First-principles data

compound; case; theory; remark; result
hydrogenated amorphous carbon (a-C:H) with 36% H (modelled as C96H54); one HF molecule; transition-state theory on r2SCAN+rVV10; "not checked against measurements; the glass is a bond-switching model; may hold only below about 10^2 Pa; uncertain by an order of magnitude or more; a real film may be far more permeable"; median log10 gas permeability over 5 cells (mol·m⁻¹·s⁻¹·Pa⁻¹, dilute limit, 25 °C) -26.3
Al3O3N in the amorphous state; one He atom, bottleneck geometry for a single cell: centre to nearest atom of the empty glass 1.67 Å, ring composition 5 Al, 1 N and 4 O, shortest guest–glass separation He···O 2.00 Å; transition-state theory on r2SCAN+rVV10; "not checked against measurements; a learned potential made the glass; uncertain by an order of magnitude or more; a real film may be far more permeable"; "common logarithm of that cell's permeation coefficient in mol/(m s Pa) for a dilute gas at 25 °C -43.4; common logarithm of that cell's permeation coefficient in mol/(m s Pa) for a dilute gas at 200 °C -32.3; common logarithm of that cell's permeation coefficient in mol/(m s Pa) for a dilute gas at 400 °C -26.6"
Si4O5N2 in the amorphous state; one Xe atom, bottleneck geometry for a single cell: centre to nearest atom of the empty glass 1.6 Å, ring composition 7 Si, 2 N and 5 O, shortest guest–glass separation Xe···O 2.56 Å; transition-state theory on r2SCAN+rVV10; "not checked against measurements; a learned potential made the glass; uncertain by an order of magnitude or more; a real film may be far more permeable"; "common logarithm of that cell's permeation coefficient in mol/(m s Pa) for a dilute gas at 25 °C -106.8; common logarithm of that cell's permeation coefficient in mol/(m s Pa) for a dilute gas at 200 °C -72.8; common logarithm of that cell's permeation coefficient in mol/(m s Pa) for a dilute gas at 400 °C -55.5; common logarithm of that cell's permeation coefficient in mol/(m s Pa) for a dilute gas at 900 °C -38.0"
sp²-bonded amorphous phase of BN; one HF molecule; transition-state theory on PBE0-D3(BJ) on r2SCAN+rVV10 geometries; "not checked against measurements; the glass is a bond-switching model; may hold only below about 10^2 Pa; for the intact gas, which may also react with the glass; may be too low, as a cell with no path isn't counted; uncertain by an order of magnitude or more; a real film may be far more permeable; in some cells the gas reacts beyond the saddle"; median log10 gas permeability over 2 cells (mol·m⁻¹·s⁻¹·Pa⁻¹, dilute limit, 25 °C) -37.3
phosphosilicate glass (P/Si molar ratio 0.125, simulated as Si32P4O74); one H2O molecule, bottleneck geometry for a single cell: centre to nearest atom of the empty glass 2.15 Å, ring composition 8 Si, 1 P and 9 O, shortest guest–glass separation H···O 1.78 Å; transition-state theory on r2SCAN+rVV10; "not checked against measurements; the glass is a bond-switching model; may hold only below about 10^4 Pa; uncertain by an order of magnitude or more; a real film may be far more permeable"; common logarithm of that cell's permeation coefficient in mol/(m s Pa) for a dilute gas at 25 °C -19.3
hydrogenated amorphous silicon carbonitride (SiCN:H) with 21% H (modelled as Si46N32C26H28); one triplet O2 molecule, at one cell's bottleneck, in a ring of 8 Si, 4 C and 4 N atoms, centred 1.68 Å from the nearest atom of the undisturbed glass, closest contact O to H 1.87 Å; transition-state theory on r2SCAN+rVV10; "not checked against measurements; the glass is a bond-switching model; the search can miss sites where the gas takes an electron or reacts; for the intact gas, which may also react with the glass; uncertain by an order of magnitude or more; a real film may be far more permeable"; "common logarithm of that cell's permeation coefficient in mol/(m s Pa) for a dilute gas at 25 °C -35.4; common logarithm of that cell's permeation coefficient in mol/(m s Pa) for a dilute gas at 200 °C -28.0; common logarithm of that cell's permeation coefficient in mol/(m s Pa) for a dilute gas at 400 °C -24.2"
hydrogenated amorphous silicon carbon nitride (SiCN:H) with 39 at.% H (model composition Si36N22C28H54); one HF molecule, single-cell bottleneck, center-to-nearest-atom distance 2.38 Å in the pristine glass, closest gas–glass approach 1.96 Å between H and H; transition-state theory on r2SCAN+rVV10; "not checked against measurements; the glass is a bond-switching model; for the intact gas, which may also react with the glass; the barrier is only a lower bound for its path; the top is approximate, as no saddle converged; uncertain by an order of magnitude or more; a real film may be far more permeable"; "common logarithm of that cell's permeation coefficient in mol/(m s Pa) for a dilute gas at 200 °C -11.0; common logarithm of that cell's permeation coefficient in mol/(m s Pa) for a dilute gas at 400 °C -11.6"
amorphous SiN:H network in which H makes up 20% of the atoms (Si44N62H26 cell); one CH4 molecule, in the ring of 9 Si and 9 N atoms forming one cell's bottleneck, centred 1.23 Å from the nearest atom of the undisturbed network, closest approach 1.59 Å (H to H); transition-state theory on r2SCAN+rVV10; "not checked against measurements; the glass is a bond-switching model; uncertain by an order of magnitude or more; a real film may be far more permeable"; "common logarithm of that cell's permeation coefficient in mol/(m s Pa) for a dilute gas at 25 °C -73.4; common logarithm of that cell's permeation coefficient in mol/(m s Pa) for a dilute gas at 200 °C -52.1; common logarithm of that cell's permeation coefficient in mol/(m s Pa) for a dilute gas at 400 °C -41.2"
amorphous SiOCN with 11 at.% H (Si40O40N18C10H14 model); one Cl2 molecule, bottleneck ring of one model cell (8 Si, 1 C, 2 N, 5 O), center-to-nearest-atom distance 2.14 Å in the undisturbed glass, minimum contact distance 2.41 Å (Cl···H); transition-state theory on r2SCAN+rVV10; "not checked against measurements; the glass is a bond-switching model; for the intact gas, which may also react with the glass; uncertain by an order of magnitude or more; a real film may be far more permeable"; "common logarithm of that cell's permeation coefficient in mol/(m s Pa) for a dilute gas at 200 °C -22.5; common logarithm of that cell's permeation coefficient in mol/(m s Pa) for a dilute gas at 400 °C -20.6"
fluorosilicate glass (SiOF) with 7% F (modelled as Si36F8O68); one Ar atom, at one cell's bottleneck, in a ring of 11 Si and 11 O atoms, centred 2.1 Å from the nearest atom of the undisturbed glass, closest contact Ar to O 2.78 Å; transition-state theory on r2SCAN+rVV10; "not checked against measurements; the glass is a bond-switching model; may hold only below about 10^5 Pa; uncertain by an order of magnitude or more; a real film may be far more permeable"; common logarithm of that cell's permeation coefficient in mol/(m s Pa) for a dilute gas at 25 °C -25.2
Si2N2O in the amorphous state; one H2O molecule, at the bottleneck in one periodic cell, closest contact 1.62 Å between H of the gas and O of the glass, opening centred 1.94 Å from the nearest atom of the undisturbed structure; transition-state theory on r2SCAN+rVV10; "not checked against measurements; a learned potential made the glass; may hold only below about 10^2 Pa; for the intact gas, which may also react with the glass; the gas reacts beyond the saddle; uncertain by an order of magnitude or more; a real film may be far more permeable"; common logarithm of that cell's permeation coefficient in mol/(m s Pa) for a dilute gas at 25 °C -56.7
reduced-density amorphous SiO2; one HCl molecule; transition-state theory on rev-vdW-DF2 on r2SCAN+rVV10 geometries; "not checked against measurements; the glass is a bond-switching model; uncertain by an order of magnitude or more; a real film may be far more permeable; in some cells the top is approximate, as no saddle converged"; "median log10 gas permeability over 5 cells (mol·m⁻¹·s⁻¹·Pa⁻¹, dilute limit, 200 °C) -15.8; median log10 gas permeability over 5 cells (mol·m⁻¹·s⁻¹·Pa⁻¹, dilute limit, 400 °C) -15.6; median log10 gas permeability over 5 cells (mol·m⁻¹·s⁻¹·Pa⁻¹, dilute limit, 900 °C) -15.2"